* the gas-phase dissociative ionization e⁻ + TiCl2Br2 → TiCl2Br⁺ + Br + 2 e⁻: CCSD(T)//ωB97X-D3(BJ) (remark: not checked against measurements; some of this molecule's thresholds have a large triples correction) 0 K thermochemical limit for the reaction 12.04 eV
* reaction [Ce(C<sub>6</sub>H<sub>5</sub>O<sub>2</sub>)(H<sub>2</sub>O)<sub>7</sub>]²⁺ ⇌ [Ce(C<sub>6</sub>H<sub>4</sub>O<sub>2</sub>)(H<sub>2</sub>O)<sub>7</sub>]⁺ + H⁺ in aqueous solution, ligand, in any protonation state: catecholate: r2SCAN-D4/SMD//B3LYP-D4 with no outer waters and a literature proton hydration energy (remark: the same calculation in ωB97M-V/SMD missed its lab check; the method's mean absolute error on like measurements is 4.0 log units; Ce's f orbital was held fixed, which can move it by several kJ/mol) acid dissociation exponent at 25 °C 6.3
* the aqueous cleavage of the Ge-N bond of Ge(OH)3-NHGeH3 (a cluster model of germanium oxynitride) by HCl, 3 further explicit waters, etchant at 1 mol/L, its parts already together, associative path: PBE0-D3(BJ)/SMD//B3LYP-D4 (remark: this method missed its lab check; the change with temperature is unreliable) base-10 logarithm of the per-bond Eyring rate in s⁻¹ at 80 °C and a pre-associated etchant concentration of 1 mol L⁻¹ 6.6
* initially clean Al(110) after adsorption of 17.8 S atoms per nm², surface unit cell of 0.90 nm²: RPBE//r2SCAN+rVV10 (remark: a rebuilt layer, which a real surface needn't reach; r2SCAN+rVV10 missed its lab check on level shifts) work function 4.47 eV, work function shift with respect to the unmodified surface 0.44 eV
* the reaction SiHCl3* → SiCl3* + H* on Mo(111): RPBE//rev-vdW-DF2 (remark: it probably has a faster way to split; the saddle is mainly another motion than the bond's breaking; further bonds break past the saddle; the reactant is unbound in this method, so this means little) forward activation barrier from the adsorbed reactant 0.05 eV
* gas-phase dissociative electron attachment e⁻ + AlMeI2 → AlI2⁻ + CH3: ωB97M-V//ωB97X-D3(BJ) (remark: not checked against measurements) 0 K thermochemical limit for the reaction 0.73 eV
* aqueous oxidation of the Si-Si bond of SiH2(OH)-SiH2PH2 (a cluster model of phosphorus-doped silicon) by HO2⁻, stepwise oxidative pathway, 1 M etchant, 3 added explicit waters: PBE0-D3(BJ)/SMD//B3LYP-D4 (remark: this method missed its lab check; the change with temperature is unreliable) decadic logarithm of the Eyring–Polanyi rate per bond in s⁻¹ at 80 °C with etchant at 1 mol dm⁻³ 6.7
* gaseous ZrI4, name: zirconium tetraiodide: B2GP-PLYP-D3(BJ)//ωB97X-D3(BJ) (remark: not checked against measurements; probably a little low, as the bonds to iodine come out too short) EA (vertical) 1.47 eV, vertical detachment energy of the anion 1.95 eV
* an extra Ca atom in hydrogenated amorphous silicon carbonitride (SiCN:H) with 39% H, charge +1, mean over cells' lowest sites: r²SCAN (remark: this method missed its lab check; the glass is a bond-switching model; charge or spin leaves the guest in some cells) shortest Ca–X distance (X = any atom) 2.32 Å
* Ta(NH<sub>2</sub>)Br<sub>2</sub>(ads) → Ta(NH)Br<sub>2</sub>(ads) + H(ads) on ε-TaN(10-11) (N termination): harmonic transition-state theory on r2SCAN+rVV10//rev-vdW-DF2 (remark: the same calculation in rev-vdW-DF2 missed its lab check on barriers) log10(k<sub>f</sub>/s⁻¹) at 200 °C 4.1, log10(k<sub>f</sub>/s⁻¹) at 300 °C 5.6, log10(k<sub>f</sub>/s⁻¹) at 400 °C 6.7, log10 of the reverse rate constant in s⁻¹ at 300 °C, per site at unit coverages -8.5
* krypton–bismuth neutral-atom pair in isolation, head-on impact, CM-frame energies, lowest electronic state obtained: scalar-relativistic MP2 (remark: not checked against measurements; lacks spin-orbit coupling, which matters here) closest-approach distance at 1 eV 2.811 Å, closest-approach distance at 3 eV 2.362 Å, closest-approach distance at 10 eV 1.928 Å, closest-approach distance at 30 eV 1.602 Å, closest-approach distance at 100 eV 1.262 Å
* gas-phase ion-pair formation e⁻ + Ti(OEt)4 → Ti(OEt)3⁺ + OEt⁻ + e⁻: ωB97M-V//ωB97X-D3(BJ) (remark: not checked against measurements) 0 K thermochemical limit for the reaction 8.89 eV
* Al(N(CH3)2)3Cl adsorbed on the Al-terminated Al3Ta(110) surface: optB88-vdW//rev-vdW-DF2 (remark: the same calculation in rev-vdW-DF2 missed its lab check) formation energy relative to Al(s), CH<sub>4</sub>(g), NH<sub>3</sub>(g), HCl(g) and H<sub>2</sub>(g) 0.17 eV
* gas-phase reaction [Bi(OtBu)3]2 → 2 Bi(OtBu)3: r2SCAN-D4//PBE0-D3(BJ) (remark: not checked against measurements) enthalpy of dissociation at 298 K 59.5 kJ mol⁻¹
* silicon–rubidium neutral-atom pair in isolation, lowest-energy electronic solution found, classical scattering integral over the repulsive part of the pair potential, energy as E<sub>CM</sub>: scalar-relativistic MP2 (remark: not checked against measurements) momentum-transport cross section for collisions at 100 eV 4.00 Å², momentum-transport cross section for collisions at 300 eV 2.22 Å², momentum-transport cross section for collisions at 1000 eV 1.05 Å², momentum-transport cross section for collisions at 3000 eV 0.490 Å²
* a free-standing (110) film of 8 cation layers cut from polar orthorhombic (Pca21) HfO2, polar axis c, with 1 × (3 O replaced by 2 N) on each face per 36 Å² cell: r2SCAN+rVV10 (remark: not checked against measurements) mean d(M–N_3c) at the surface 2.13 Å, average q<sub>Bader</sub> of surface N bound to 3 cations -1.77 e, mean d(M–O_3c) at the surface 2.10 Å, average q<sub>Bader</sub> of surface O bound to 3 cations -1.31 e